Crystal  Case  Theory  Remark  Ionization energy [eV]
tin monoxide  two-dimensional (2D) nanosheet  RPBE  -  4.82
Bi4Sb2Se9  sheet  hybrid DFT (HSE06)  -  5.90
ZrSn2PtSe8  sheet, +2.25% biaxial strain in its plane  PBE0@PBE  -  6.72
ordered Hg0.5Zn0.5I2  two-dimensional (2D) nanosheet  DFT (PBEsol)  -  5.94
ordered InTe0.5Se0.5  two-dimensional (2D) nanosheet, biaxial in-plane strain ε = +1.5%  DFT (PBEsol)  doubtful  5.79
Ge3Si3P4As2  two-dimensional (2D) nanosheet, biaxial in-plane strain ε = +1%  DFT (PBE)  -  5.44
MoS2  sheet, +4.5% biaxial strain in its plane  DFT (LDA)  -  5.94
CdF2  sheet, +1.6% uniaxial strain along a shortest lattice vector  RPBE  -  8.55
CaSnO2  two-dimensional (2D) nanosheet, biaxial in-plane strain ε = -1.6%  DFT (PBE)  -  3.79
cadmium chloride  two-dimensional (2D) nanosheet  hybrid DFT (HSE06)  -  8.85
Sb2SeTe2  two-dimensional (2D) nanosheet, uniaxial strain εxx = +1%, x ∥ shortest lattice vector  DFT (LDA)  doubtful  5.57
ordered Zr0.5Ti0.5SnS4  two-dimensional (2D) nanosheet, biaxial in-plane strain ε = +3%  DFT (PBEsol)  -  6.74
Sn2NBr  two-dimensional (2D) nanosheet, uniaxial strain of +1.6% in the sheet plane, transverse to the shortest primitive vector, no Poisson relaxation  WC  -  5.58
molybdenum diselenide  two-dimensional (2D) nanosheet, biaxial in-plane strain ε = -1%  LAK  -  5.50
SnGeRhVTe6  two-dimensional (2D) nanosheet, biaxial in-plane strain ε = +1.2%  PBEsol+U  doubtful  5.05
germanium telluride  two-dimensional (2D) nanosheet  WC  -  4.65